Computed values

When an O atom (bonded to 2 In and 1 Ga at 1.92 to 2.12 Å) in amorphous InGaZnO4 quenched at 270 K/ps (quenched structure 7, no defects) is calculated with r2SCAN (remark: such values missed their lab check; a learned potential made the glass), the ¹⁷O quadrupole coupling constant (C_Q) is -3.74 MHz and the EFG tensor asymmetry is 0.60.